We ran DD-PBE0 on HSE06 geometries on a tungsten substitutional on indium (W_In) in InGaZnO4 (space group No. 10) (Ga and Zn ordered in rows, charge +1, spin 1, on the In site with 6 O at a mean 2.19 Å, about C2h symmetry, nucleus: W with 6 O at 2.02 to 2.13 Å, part of the defect and with the most spin) (remark: transition-metal guests' couplings missed their lab check; sensitive to the k-mesh; much of the isotropic part may be the PAW potential's error; the PAW potential made test molecules' isotropic parts too large; rough, as it's sensitive to the k-mesh; the orbital term is left out, and may be large; the isotropic part lacks core polarization) and found that its ¹⁸³W Fermi contact coupling a_iso is -136 MHz.